Within ωB97X-D3(BJ), gaseous Ga(acac) (name: (acetylacetonato)gallium) is found to have a ZPVE of 3.071 eV.
gaseous GeMe3(NEt2)⁺ (doublet, cation of: (diethylamino)trimethylgermane) was studied in ωB97X-D3(BJ), where its ZPVE equals 6.835 eV.
gaseous RuCpH (name: (cyclopentadienyl)hydridoruthenium) was studied in ωB97X-D3(BJ), where its ZPVE equals 2.478 eV.
Within ωB97X-D3(BJ), gaseous AsO2Br (name: bromodioxoarsenic) is found to have a ZPVE of 0.196 eV.
gaseous C2H5Cl⁻ (doublet, in loosely held pieces, anion of: chloroethane) was studied in ωB97X-D3(BJ), where its ZPVE equals 1.641 eV, its min. harmonic vib. freq. equals 57 cm^-1 and its highest harmonic vibrational frequency equals 3242 cm^-1.
gaseous Fe(O2CH)2 (name: bis(formato)iron) was studied in ωB97X-D3(BJ), where its ZPVE equals 1.288 eV.
Within ωB97X-D3(BJ), gaseous ZrF4(OH2) (name: aquatetrafluorozirconium) is found to have a ZPVE of 0.901 eV, a min. harmonic vib. freq. of 85 cm^-1 and a highest harmonic vibrational frequency of 3921 cm^-1.
Within ωB97X-D3(BJ), gaseous Si(OH)3(OMe) (name: trihydroxy(methoxy)silane) is found to have a ZPVE of 2.367 eV.